formula; space group; experimental value; theory; remark; formation energy [eV per atom]
O2Sn; Fd-3m, cubic; O2Sn (tetragonal, P42/mnm): formation enthalpy = -581 kJ/mol (293 K); PBEsol+D3(BJ); -; -1.21
Cu2BiSbS4; P21/m; -; r2SCAN+D3(BJ); doubtful: it includes the strain energy of another functional's geometry; -0.39